Simulation summary

compound & space group & functional & remark & result & experimental value \\
\hline
(001) Pt₂PI surface & P4̄m2 & r2SCAN meta-GGA & - & surface energy γ 0.1 J/m2 & - \\
W₂N (ditungsten nitride) & P6₃/mmc & Eliashberg theory (on r2SCAN's linear response, with PBEsol's spin-orbit correction) & - & r2SCAN superconducting coherence length in the clean limit, including any spin-orbit correction 330 nm; λ × mean-squared phonon energy from r2SCAN (SOC correction included, if any) 454 meV²; α²F-weighted log-average phonon energy from r2SCAN, including any correction for SOC 22.3 meV & - \\
HfOS & P4/nmm & r2SCAN+rVV10 & - & ΔHf -2.8 eV per atom & - \\
CrTaO4 & P2/c & r2SCAN+U & without LO-TO splitting & top zone-centre optical mode 823 cm^-1 & - \\
CsMn4O8 & Cm & HSE06 hybrid DFT & - & computed minimum direct energy gap 2.32 eV & - \\
SiO2 & P-62c & r2SCAN meta-GGA & - & ε∞ 1.86; frequency of the lowest Γ-point optical mode -67 cm^-1; maximum phonon frequency ω_max at Γ (with NAC) 1286 cm^-1 & SiO2 (amorphous): electronic permittivity 2.098 (extrapolated from visible refractive index, refractive index dispersion) \\
BiTaO₄ (bismuth orthotantalate) & C2/c & r2SCAN+rVV10 & - & net magnetization 0.0 μB per atom & - \\
PbSnW₂O₈ (lead tin tungsten oxide) & C2 & r2SCAN+rVV10 & - & atomic volume 15 A^3/atom & - \\
intermetallic Nb₂Ru₄CdSn & I4₁/amd & r2SCAN+rVV10 & - & D_calc 10.85 g/cc; E_compound − E_competing phases -33 meV per atom; E_coh per atom 5.94 eV per atom & - \\
Ag2GeO3 & P212121 & r2SCAN meta-GGA & - & ΔHf -1.0 eV per atom & - \\
ordered SnTe₀.₅Se₀.₅ & P2₁/m & r2SCAN+rVV10 & - & net magnetization 0.0 μB per atom & - \\
SnSbP & Pbam & r2SCAN+rVV10 & - & atomic volume 28 A^3/atom & - \\
ordered MgSe₀.₅S₀.₅ & Pna2₁ & r2SCAN meta-GGA & - & modulus of rigidity (G) 19 GPa; modulus of elasticity 51 GPa & - \\
Zn₂CoMn₉N₁₂ (zinc cobalt manganese nitride) & Fmmm & a learned potential, quasi-harmonic to first order, on a structure that the potential relaxed and DFT didn't & - & mean linear thermal expansivity at 300 K calculated with a machine-learned force field (MLFF) 11.9 ppm/°C; mean αL (ML potential, 300–1000 K) 13.8 ppm/°C; thermodynamic Grüneisen parameter at 300 K computed with a machine-learned interatomic potential 1.90; constant-volume temperature derivative of pressure at 300 K from a machine-learned force field 6.98 MPa/K; αa(300 K) from a machine-learned interatomic potential 12.4 ppm/°C; linear thermal expansion coefficient along the b axis at 300 K from a machine-learned potential 13.2 ppm/°C & - \\
ordered GaTe₀.₂₅Se₀.₇₅ & P3m1 & r2SCAN+D4 & - & ΔHf -0.6 eV per atom & - \\
TbTeF & P2₁3 & r2SCAN meta-GGA & - & atomic volume 23 A^3/atom & - \\